| Compound | System | Theory | Remark | Reactive adsorption energy from the gas (negative if exothermic) [eV] |
|---|---|---|---|---|
| SiH2(NHtBu)2 adsorbed on bare anatase TiO2(101) | coverage 0.52 per nm², reacted: its Si on 1 O, rearranged, and in the adsorbate 1 Si-H bond opened and 1 N-H bond formed | RPBE-D3//r2SCAN+rVV10 | not checked against measurements; electrons probably enter the slab's conduction band, so it's sensitive to the cell and method; other products may be lower | -1.94 |